First-principles data

formula, symmetry, case, theory, remark, result
gaseous As(NMe2), -, name: (dimethylamido)arsenic, binary-encounter-Bethe (BEB) theory on Hartree-Fock orbitals with an ωB97M-V threshold, not checked against measurements; a ground state's spin is unsure, peak electron-impact TICS 11.7 Å²; electron energy at the peak of the ionisation cross section 68 eV
a-Si3N4 with an areal density of 4.3 per nm² for NH2 and 4.3 per nm² for NH, -, "reaction N-H* + SiH3(NSi2H6) → N-SiH3* + disilazane, in-plane cell area 1.16 nm²", r2SCAN+rVV10, one patch of a glass that a learned potential made; the slab has a lower form, Bader partial charge on the reacting H atom in the transition-state structure 0.50 e; Bader partial charge on the reacting Si atom in the transition-state structure 2.88 e
"Zn–Au pair (neutral atoms, isolated)", -, "lowest-lying state found, classical elastic scattering, repulsive part of the interaction, vs. relative kinetic energy", scalar-relativistic LDA, not checked against measurements, cross section for momentum transfer at an energy of 100 eV 4.61 Å²; cross section for momentum transfer at an energy of 300 eV 2.98 Å²; cross section for momentum transfer at an energy of 1000 eV 1.68 Å²; cross section for momentum transfer at an energy of 3000 eV 0.945 Å²
"Sr–Pb pair (neutral atoms, isolated)", -, "lowest-energy electronic solution found, classical scattering integral over the repulsive part of the pair potential, Pb impact on Sr at rest, energy as E_lab", scalar-relativistic r2SCAN, not checked against measurements, nuclear stopping cross-section Sn(E) at E = 336 eV 814 eV Å²; nuclear stopping cross-section Sn(E) at E = 1009 eV 1530 eV Å²; nuclear stopping cross-section Sn(E) at E = 3365 eV 2880 eV Å²; nuclear stopping cross-section Sn(E) at E = 10094 eV 4710 eV Å²
cyclo[CH(SiH2)CHCHCHCH] adsorbed on Si-terminated tetragonal MoSi2(112), -, -, RPBE//rev-vdW-DF2, "the same calculation in rev-vdW-DF2 missed its lab check; the surface itself rearranges; some starts fell apart, so it may be short-lived", "ΔEf (vs. SiH4(g), CH4(g), H2(g)) 6.09 eV"
addition reaction MoO2F2 + Si2H6 → Mo(SiH3O)2F2 in the gas phase, -, -, ωB97X-D3(BJ), -, ΔS_rxn at 298 K and 1 bar -120.4 J/(mol K); ZPE correction to ΔH_rxn 7.4 kJ mol⁻¹
"silicon-doped Hf0.5Zr0.5O2, monoclinic P21/c polymorph, 6.25% cation-site doping", -, "polar-phase (111) in-plane lattice, ε∥ = +2%, this phase in its lowest-energy epitaxial orientation, single quasirandom Hf15Zr15Si2O64 supercell", r2SCAN+rVV10, -, ECN of Si 4.8; average bond length lav of Si 1.758 Å; ECN of Hf 6.6; average bond length lav of Hf 2.125 Å; ECN of Zr 6.6; average bond length lav of Zr 2.132 Å
polar orthorhombic (Pca21) Hf0.5Zr0.5O2 with uncompensated vacancies on 1.56% of the O sites, -, "(001) film at +2% biaxial strain, one quasi-random Hf16Zr16O63 cell, single domain, axis 1 the long one and 3 along the polarization as counted from fluorite", r2SCAN+rVV10, not checked against measurements, elastic constant C11 278 GPa; elastic constant C22 369 GPa; elastic constant C33 337 GPa; elastic constant C23 106 GPa; elastic constant C13 74 GPa; elastic constant C12 87 GPa
the reaction Ti(C6H6)* → Ti* + C6H6* on Si-terminated TiSi(210) (axes b < c < a), -, -, r2SCAN+rVV10//rev-vdW-DF2, the same calculation in rev-vdW-DF2 missed its lab check; no saddle was found on the path, "barrier along the proposed path, relative to the adsorbed reactant 1.74 eV"
CH3CH* fragmentation step giving CH3* + CH* on an Ru(10-11) slab, -, -, r2SCAN+rVV10//rev-vdW-DF2, the same calculation in rev-vdW-DF2 missed its lab check, forward activation barrier from the adsorbed reactant 0.99 eV
clean RuAl(110) slab, -, "surface Ru atom (bonded to 6 Al and 4 Ru, and to N and Sn of the adsorbate; 0.2 Å above the adsorbate-free surface's top heavy atom; one of 2 alike) beside intact adsorbed Sn(NMe2)4, coverage = 1.00/nm2", RPBE ΔSCF on r2SCAN+rVV10 geometries, "its lab check passed, but had no case like this; partly dissociated, with a bond stretched by over 18%; at best metastable, as a reacted form is lower", Ru 3d5/2 core-level shift with respect to the substrate line 0.41 eV
rocksalt TiN, Fm-3m, "oxygen interstitial (O_i), in the lowest-energy configuration along its migration path", DFT-r2SCAN, not checked against measurements, defect relaxation volume 11.6 Å3
SiHN(C(CH3)(NCH(CH3)2))(CH(CH3)2)* → iPr-amd* + SiH* on Co(0001), -, "iPr-amd: N,N'-diisopropylacetamidinate", rev-vdW-DF2, this method missed its lab check, forward activation barrier from the adsorbed reactant 0.35 eV
gas-phase ion-pair formation e⁻ + GeMe3(NCO) → GeMe2(NCO)⁺ + CH3⁻ + e⁻, -, -, r2SCAN-D4//ωB97X-D3(BJ), not checked against measurements, thermodynamic threshold (T = 0 K) 10.16 eV
reaction Ti(CH3CH(CH3)O)4* + H* → Ti(CH3CH(CH3)O)3* + CH3CH(CH3)OH* on Si-terminated C54-TiSi2(111), -, -, rev-vdW-DF2, this method puts whole depositions too far uphill, ΔEr (each adsorbed species calculated separately) 0.69 eV
the reaction Co(tmeda)Cl2* + SiH3* → Co(tmeda)Cl* + SiH3Cl* on Co/Si-terminated CoSi(100), -, tmeda: tetramethylethylenediamine, rev-vdW-DF2, this method puts whole depositions too far uphill, ΔEr (each adsorbed species calculated separately) 0.28 eV
clean p(2×2)-reconstructed Si(100) surface with asymmetric dimers, -, "GeCl4 adsorbed, in-plane cell area 1.18 nm²", HSE06-D3(BJ)//r2SCAN+rVV10, "not checked against measurements; a lower, reacted state exists", "adsorption energy for molecular (undissociated) adsorption, negative if favorable -0.65 eV"
SiCl2N(CH3)2 adspecies on the Si termination of CoSi2(111), -, -, RPBE//rev-vdW-DF2, the same calculation in rev-vdW-DF2 missed its lab check, "formation energy with respect to gaseous CH4, NH3, SiH4, HCl and H2 0.14 eV"
amorphous In-Ga-Zn oxide (In:Ga:Zn = 1:3:2), -, "O atom (bonded to 3 Ga and 1 Zn; 2.85 Å from the defect) at interstitial H (charge -1; as H on metal; nearest metals Ga at 1.6 Å, Zn at 1.8 Å, Ga at 3.0 Å, Ga at 3.3 Å and Zn at 3.4 Å)", DFT-r2SCAN, such values missed their lab check; a learned potential made the glass; usually not the lowest form at this charge, NQCC C_Q for ¹⁷O 1.73 MHz; quadrupolar asymmetry 0.48
L12 Pt3Zr, -, -, RPBE + Boltzmann transport with electron-phonon scattering, the same calculation in r2SCAN missed its lab check, "electron-phonon resistivity ρe-ph at T = 295 K 12.2 micro-ohm cm; electron mean free path at 295 K, ρλ/ρph 49.9 nm"
wurtzite InN, P63mc, interstitial O, DD-RSH-CAM, an unsure finite-size correction; a charge may not be stable; a lower state may be missing; this method missed its lab check, (+2/+1) double donor level above the valence band 0.29 eV; (+2/+1) double donor level below the conduction band 0.39 eV
"methylated amorphous SiO2 (a model of SiOCH), with 2.8 Si-CH3 and 1.4 OH per nm²", -, "reaction [C2H3O2]* + Ru(EtCp)(dmpd) → dmpd* + [C2H3O2]Ru(EtCp) (Ru(EtCp)(dmpd) = (2,4-dimethylpentadienyl)(ethylcyclopentadienyl)ruthenium) at a full inhibitor layer of acetic acid (bound by AcOH + OH* → C2H3O2* + H2O; 0.7 per nm²), 1.45 nm² cell", rev-vdW-DF2//r2SCAN+rVV10, "not checked against measurements; a higher saddle may lie on the way; from a constrained structure, not a true saddle; one patch of a glass that a learned potential made; the slab may have a lower form", transition-state energy referenced to the reactants at infinite separation 3.44 eV; Ea from the adsorbed state 4.06 eV
gaseous Ta(OMe), -, name: methoxotantalum, binary-encounter-Bethe (BEB) theory on Hartree-Fock orbitals with an ωB97M-V threshold, not checked against measurements; Hartree-Fock's electronic state may differ from DFT's, electron-impact TICS at 8 eV 0.416 Å²; electron-impact TICS at 10 eV 1.53 Å²; electron-impact TICS at 12 eV 2.59 Å²; electron-impact TICS at 15 eV 3.99 Å²; electron-impact TICS at 20 eV 5.93 Å²; electron-impact TICS at 30 eV 8.40 Å²
orthorhombic PtSi, Pnma, "free-standing 0.57 nm diameter [010] nanowire, periodic Pt3Si3 cell of 6 atoms, current parallel to the wire, at 300 K", PBEsol + non-self-consistent spin-orbit coupling on rescaled r2SCAN geometries, "not checked against measurements; run without spin, though it may be magnetic", ballistic conductance 2.75 G₀; ballistic conductance normalised to cross-sectional area 0.858 ×10¹⁵ S/m²; per-area ballistic conductance ratio (G/A)/(G/A)_bulk 2.11; (σ/τ)/(σ/τ)_bulk at equal constant τ 1.69
amorphous In-Ga oxide (In:Ga = 3:1), -, "O atom (bonded to 4 In; 2.92 Å from the defect) (the lower in shift of 2 such) at an O vacancy holding two H (charge +2; as one H on metal and a hydroxyl; the missing O was bonded to 3 In; nearest metals In at 1.8 Å, In at 2.2 Å, In at 2.3 Å, In at 3.7 Å and In at 3.7 Å)", DFT-r2SCAN, "not checked against measurements; a learned potential made the glass; without the cell's charged background, about 0.2 eV higher per unit of positive charge; with the core hole its sign may differ", "initial-state contribution to the O 1s binding energy shift from the average over O atoms in the defect-free film 0.14 eV; ΔEB(O 1s, initial state) with respect to the same site in the defect-free cell 0.27 eV"
SiBrCl* → SiCl* + Br* on the Si-terminated TaSi2(10-12) surface, -, -, RPBE//rev-vdW-DF2, -, forward activation barrier from the adsorbed reactant 0.32 eV
"Zn–Ga pair (neutral atoms, isolated)", -, "lowest-energy state found, with respect to the isolated atoms", scalar-relativistic CCSD(T), not checked against measurements, pair potential V(r) at r = 2.4 Å -0.131 eV
one Rh atom on free-standing pristine monolayer 1T-PtSe2, -, -, HSE06+rVV10 on r2SCAN+rVV10 geometries, not checked against measurements; may not be converged, penetration barrier through the sheet from the most stable site 1.54 eV
"second intermediate in the aqueous cleavage of the In-O bond of In(OH)2(H2O)-OZn(OH)(H2O)2 (a cluster model of an oxide of In, Ga, Zn or Sn, such as IGZO or ITO) by H2O2 (keeping its O-O bond)", -, "3 further explicit waters, etchant at 1 mol/L, a path on which the metal first binds the new group; at this point: with the bond whole and a new group other than water on the metal", ωB97M-V/SMD//B3LYP-D4, -, Wiberg bond index of the In–O bond to the leaving group 0.39; intrinsic atomic orbital partial charge on the central indium atom 1.56 e; IAO partial charge of the leaving oxygen atom -0.98 e
"Pca2₁ Hf0.75Zr0.25O2 with 12.5% La on cation sites, compensated by vacancies on 3.12% of O sites", -, "zero stress, single Hf21Zr7La4O62 SQS, single domain, axis 1 ∥ long axis, axis 3 ∥ P (fluorite reference)", DFT-HSE06, not checked against measurements; the polar phase is strongly distorted; functionals disagree widely, "substrate-clamped piezoelectric response d33,f along c -1.56 pm/V"
"NEt3 adsorbed on diamond(100)-(2×1), with one H on each dimer atom", -, "coverage 0.99 per nm², intact", r2SCAN+rVV10, not checked against measurements, E_ads (negative for stable adsorption) -0.50 eV
α-Ga2O3, -, "substitutional tin impurity at the gallium site (Sn_Ga), charge state +1, free-carrier scattering neglected, defect concentration 1 × 10²⁰ cm⁻³", HSE06 (partly with r2SCAN force constants) + T-matrix and Boltzmann transport, the same calculation in r2SCAN missed its lab check on dopants that give free carriers; the defect's scattering is probably a little low, lattice thermal conductivity perpendicular to the c axis at 300 K 13.7 W m⁻¹ K⁻¹; lattice thermal conductivity along the c axis at 300 K 15.1 W m⁻¹ K⁻¹